{"compound": "ZrNbCN", "space_group": "No. 123", "system": "-0.5% uniaxial deformation along [001]", "method": "CHGNet 0.3.0 (machine-learned potential)", "remark": "without LO-TO splitting", "highest phonon wavenumber at q = 0 (without LO–TO splitting) [1/cm]": 460}
{"compound": "Fe2IrNi2", "space_group": "No. 166", "method": "MACE-MPA-0 (machine-learned potential)", "remark": "not the ground state", "volume per atom [Å^3/atom]": 12.5}